With PBEsol on HSE06 geometries, we obtain for Ti on Hf's site next to a vacancy of O in HfO2 [Pca21] (charge -2, spin 1, on the O site with 4 Hf at a mean 2.18 Å, about C1 symmetry, nucleus: Hf with 6 O at 2.03 to 2.23 Å, 3.72 Å from the atom with the most spin) (remark: the electron may be partly the host's own) a net spin on the atom (in its Voronoi cell) of 0.031 electrons.
With DD-PBE0 on HSE06 geometries, we obtain for C on Si's site next to Ti on Si's site in 4H-SiC [P63mc] (4H polytype, charge -1, spin 1/2, on the quasi-cubic site of Si and the quasi-cubic site of Si, about C1 symmetry, nucleus: Si with 4 C at 1.84 to 1.91 Å, 3.01 Å from the atom with the most spin) a net spin on the atom (in its Voronoi cell) of 0.011 electrons.
With r2SCAN on HSE06 geometries, we obtain for Rh on Hf's site in HfZrO4 [Pc] (polar orthorhombic phase, Hf and Zr in alternate (001) planes, charge -2, spin 1/2, about C1 symmetry, nucleus: Hf with 7 O at 2.07 to 2.24 Å, 3.55 Å from the atom with the most spin) a net spin on the atom (in its Voronoi cell) of 0.000 electrons.
With r2SCAN on HSE06 geometries, we obtain for a zinc–lanthanum defect pair (Zn(Al)–La(Al)) in α-Al₂O₃ [R3̄c] (charge 0, spin 1/2, about C1 symmetry, nucleus: Al with 6 O at 1.80 to 1.98 Å, 1.97 Å from the atom with the most spin) a net spin on the atom (in its Voronoi cell) of -0.007 electrons.
Calculations on a vacancy–tin defect pair (Vac(Ga)–Sn(Ga)) in GaN (charge 0, spin 1, about Cs symmetry, nucleus: Sn with 4 N at 1.98 to 2.11 Å, part of the defect, 4.62 Å from the atom with the most spin) with HSE06 yield a net spin on the atom (in its Voronoi cell) of 0.000 electrons, a net s spin on the atom (in its PAW sphere) of -0.001 electrons and a net d spin on the atom (in its PAW sphere) of 0.001 electrons.
With r2SCAN on HSE06 geometries, we obtain for a tin–magnesium defect pair (Sn(C)–Mg(C)) in cubic C [Fd3̄m] (charge +1, spin 1/2, about Cs symmetry, nucleus: C with 3 C at 1.50 to 1.52 Å and 1 Sn at 1.99 Å, with the most spin, mean of 2 alike) a net spin on the atom (in its Voronoi cell) of 0.157 electrons.
Calculations on an oxygen–hafnium defect pair (Oᵢ–Hf(La)) in hexagonal La₂O₃ (charge 0, spin 1/2, about Cs symmetry, nucleus: La with 7 O at 2.37 to 2.71 Å, 2.56 Å from the atom with the most spin, mean of 2 alike) with r2SCAN on HSE06 geometries (remark: this charge is never the stable one) yield a net spin on the atom (in its Voronoi cell) of -0.002 electrons.
With HSE06, we obtain for a tellurium–tin defect pair (Te(Si)–Sn(Si)) in Si (charge +1, spin 1/2, about C3v symmetry, nucleus: Si with 4 Si at 2.35 to 2.36 Å, 5.74 Å from the atom with the most spin, mean of 3 alike) (remark: probably depends on the cell's size) a net spin on the atom (in its Voronoi cell) of 0.004 electrons, a net s spin on the atom (in its PAW sphere) of 0.002 electrons and a net p spin on the atom (in its PAW sphere) of 0.001 electrons.
With HSE06, we obtain for Mg on Ge's site in diamond-cubic Ge [Fd-3m] (at the measured lattice, charge -1, spin 1/2, about Cs symmetry, nucleus: Ge with 4 Ge at 2.45 Å, 3.88 Å from the atom with the most spin, mean of 2 alike) (remark: not fully relaxed; probably depends on the cell's size; sensitive to the k-mesh) a net spin on the atom (in its Voronoi cell) of 0.034 electrons, a net s spin on the atom (in its PAW sphere) of 0.001 electrons, a net p spin on the atom (in its PAW sphere) of 0.021 electrons and a net d spin on the atom (in its PAW sphere) of 0.001 electrons.
With PBEsol on HSE06 geometries, we obtain for rhenium at the silicon position (Re(Si)) in α-quartz SiO₂ [P3₂21] (charge +2, spin 1/2, about C2 symmetry, nucleus: Si with 4 O at 1.58 to 1.73 Å, 3.28 Å from the atom with the most spin, mean of 2 alike) a net spin on the atom (in its Voronoi cell) of 0.003 electrons.
Calculations on a gallium antisite on the phosphorus site (Ga(P)) in GaP (charge -1, spin 1/2, about Cs symmetry, nucleus: Ga with 1 Ga at 2.35 Å and 3 P at 2.37 to 2.38 Å, 2.35 Å from the atom with the most spin) with DD-PBE0 on HSE06 geometries yield a net spin on the atom (in its Voronoi cell) of 0.005 electrons.
With DD-PBE0 on HSE06 geometries, we obtain for a hydrogen–lithium defect pair (Hᵢ–Li(Ga)) in beta-Ga₂O₃ [C2/m] (charge 0, spin 1/2, on the Ga site with 4 O at a mean 1.84 Å, about C1 symmetry, nucleus: Ga with 4 O at 1.82 to 1.89 Å, 1.89 Å from the atom with the most spin) a net spin on the atom (in its Voronoi cell) of -0.006 electrons.